Computed values

* surface reaction CH2OH_ads → CHOH_ads + H_ads on single-crystal Ru(10-11): rev-vdW-DF2 C-H distance in the transition state (breaking bond) 1.55 Å, magnitude of the transition state's imaginary frequency (rigid slab) 888 cm-1, net Bader charge on the adsorbate in the transition state -0.37 e, zero-point correction to the forward barrier -0.12 eV